Calculated properties

At the r²SCAN+rVV10 level, a 3-atom Al cluster on hydroxylated monoclinic HfO2(-111), with 2.3 terminal OH and 2.3 bridging OH per nm² (lowest flat-lying form) shows a shortest Al-Al distance within the cluster of 2.72 Å, a shortest distance to a surface O atom of 1.89 Å, a net Bader charge on the cluster of 1.67 e, a net Hirshfeld spin moment on the cluster of 0.5 μB and an adhesion energy against the free cluster frozen in this shape (positive if bound) of 4.54 eV.